{"formula": "Ag₂CdGeS₄", "sg": "Pna2₁, orthorhombic", "xc": "r2SCAN meta-GGA", "effective mass of electrons [m₀]": 0.18}
{"formula": "NaBa₄F₁₀", "sg": "C2/m, monoclinic", "xc": "r2SCAN meta-GGA", "average atomic basin volume of sodium from Bader analysis [Å^3]": 8.3, "average atomic basin volume of barium from Bader analysis [Å^3]": 24.3, "average atomic basin volume of fluorine from Bader analysis [Å^3]": 16.6}
{"formula": "C₁₀H₁₂Br₂CuN₄O₂", "sg": "P1̄, triclinic", "xc": "r²SCAN+rVV10", "average atomic basin volume of copper from Bader analysis [Å^3]": 11.8, "average atomic basin volume of carbon from Bader analysis [Å^3]": 8.8, "average atomic basin volume of oxygen from Bader analysis [Å^3]": 13.6, "average atomic basin volume of nitrogen from Bader analysis [Å^3]": 13.9, "average atomic basin volume of hydrogen from Bader analysis [Å^3]": 5.9, "average atomic basin volume of bromine from Bader analysis [Å^3]": 34.6}
{"formula": "SrCaZnSbP", "sg": "Cmc21", "xc": "r²SCAN+rVV10", "effective mass of electrons [m₀]": 0.62}
{"formula": "Ho₅Pd₂In₄", "sg": "Pbam, orthorhombic", "xc": "r2SCAN meta-GGA", "DOS(E_F) [per eV per atom]": 0.58}
{"formula": "Ca2LaNi4In2", "sg": "C2/m", "xc": "r2SCAN meta-GGA", "electric field gradient V_zz at Ca [×10²¹ V/m²]": 1.58, "η of the EFG at Ca": 1, "Ca quadrupolar coupling constant C_Q (absolute value) [MHz]": 1.56, "highest Ca NQR frequency [MHz]": 0.298, "electric field gradient V_zz at La [×10²¹ V/m²]": -5.64, "η of the EFG at La": 0.41}
{"formula": "Y₄RuPd₃", "sg": "P4/mmm, tetragonal", "xc": "r2SCAN meta-GGA", "ħω_p (intraband, unscreened) [eV]": 5.01, "smallest principal Drude plasma energy ħω_p [eV]": 4.67, "lowest plasmon frequency [eV]": 11.35, "quasi-static Q_LSPR (−ε_1/ε_2) at 633 nm": 0.45, "opaque-surface solar absorptance α_sol [%]": 39, "visible light transmission (VLT) through a 10 nm film [%]": 39}
{"formula": "Fe2As3S", "sg": "Pm", "xc": "r2SCAN meta-GGA", "minimum Fe–S interatomic distance [angstrom]": 2.26, "minimum Fe–As interatomic distance [angstrom]": 2.34}
{"formula": "Ba₃Pt₂Sn₄", "sg": "C2/m, monoclinic", "xc": "r2SCAN meta-GGA", "formation energy [eV per atom]": -0.8}
{"formula": "AcCoTcO₆", "sg": "P312, trigonal", "xc": "r²SCAN+U", "volume per atom [Å³/atom]": 13}
{"formula": "LiTlMoF₆", "sg": "C2, monoclinic", "xc": "r²SCAN+U shifted to the HSE06 gap", "calculated offset of the absorption onset above the band gap [eV]": 0.07, "energy at which direct absorption first reaches 10 per micrometre [eV]": 5.87, "coefficient of direct absorption for 589 nm light [per μm]": 0.00, "ideal solar cell efficiency for a 0.5 μm thick absorber with direct absorption only [%]": 4.1}
{"formula": "Rh₂FeGa", "sg": "Fm3̄m, cubic", "xc": "r2SCAN meta-GGA", "formation energy [eV per atom]": -0.5}
{"formula": "GdCoGa₂", "sg": "Cmmm, orthorhombic", "xc": "r2SCAN meta-GGA", "minimum Co–Ga interatomic distance [angstrom]": 2.39, "minimum Gd–Ga interatomic distance [angstrom]": 3.09}
{"formula": "Cu₃Al₁₄Se₂₄", "sg": "Cm, monoclinic", "xc": "r2SCAN meta-GGA", "calculated band gap E_g [eV]": 0.0}
{"formula": "Sc₈CoGa₂", "sg": "C2/m, monoclinic", "xc": "r2SCAN meta-GGA", "n(Ga 4p) per atom summed over filled states": 2.9, "barycentre of the filled part of the Ga 4p band referenced to the Fermi energy [eV]": -2.07}
{"formula": "Chevrel phase LiMo₆S₈", "xc": "r2SCAN meta-GGA", "imaginary part of the interband dielectric function at 3 eV": 13, "imaginary part of the interband dielectric function at 5 eV": 9.8}
{"formula": "SrCoRhAs₂", "sg": "I4̄m2, tetragonal", "xc": "r2SCAN meta-GGA", "d ln μ/d ln V of the magnetic moment μ": 0.91, "modulus of hydrostatic compression [GPa]": 71.9}
{"formula": "La₆NiCl₁₁", "sg": "C2/m, monoclinic", "xc": "r²SCAN+rVV10", "distance to the convex hull [meV atom⁻¹]": 0.0, "cohesive energy (E_coh) [eV per atom]": 4.89, "mass density [g cm⁻³]": 4.32}
{"formula": "NbAuZn₂", "sg": "P4/mmm, tetragonal", "xc": "r2SCAN meta-GGA", "ratio of absorption cross-section to particle volume for a small sphere suspended in water at wavelengths of 400 to 700 nm [μm²/μm³]": 16, "ratio of absorption cross-section to particle volume for a small sphere suspended in water at wavelengths of 700 to 1350 nm [μm²/μm³]": 5.3}
{"formula": "Y2VRu5Si2", "sg": "P4/mbm", "xc": "r2SCAN meta-GGA", "formation energy [eV per atom]": -0.6}
{"formula": "C₄H₁₂F₁₀N₂Th₂", "sg": "P2₁/c, monoclinic", "xc": "r²SCAN+rVV10", "shear modulus of elasticity [GPa]": 26.3, "elastic modulus [GPa]": 68.0, "transverse contraction ratio": 0.29, "mass density [g cm⁻³]": 4.49, "modulus of hydrostatic compression [GPa]": 54.7, "universal anisotropy": 1.2}
{"formula": "Zn2PAt", "sg": "I-42d", "xc": "r²SCAN+rVV10", "electric field gradient V_zz at Zn [×10²¹ V/m²]": -14.2, "η of the EFG at Zn": 0.33, "Zn quadrupolar coupling constant C_Q (absolute value) [MHz]": 41.9, "highest Zn NQR frequency [MHz]": 12.3, "electric field gradient V_zz at P [×10²¹ V/m²]": 0.54, "η of the EFG at P": 0.00}
{"formula": "BaGa3Sn", "sg": "I4mm", "xc": "r2SCAN meta-GGA", "electric field gradient V_zz at Ba [×10²¹ V/m²]": 2.02, "η of the EFG at Ba": 0.00, "Ba quadrupolar coupling constant C_Q (absolute value) [MHz]": 11.5, "highest Ba NQR frequency [MHz]": 5.76, "electric field gradient V_zz at Sn [×10²¹ V/m²]": -0.47, "η of the EFG at Sn": 0.00}
{"formula": "SrCo3P2", "sg": "C2/m", "xc": "r2SCAN meta-GGA", "shear modulus of elasticity [GPa]": 63.4, "elastic modulus [GPa]": 154, "transverse contraction ratio": 0.22, "mass density [g cm⁻³]": 6.02, "modulus of hydrostatic compression [GPa]": 87.0, "universal anisotropy": 0.97}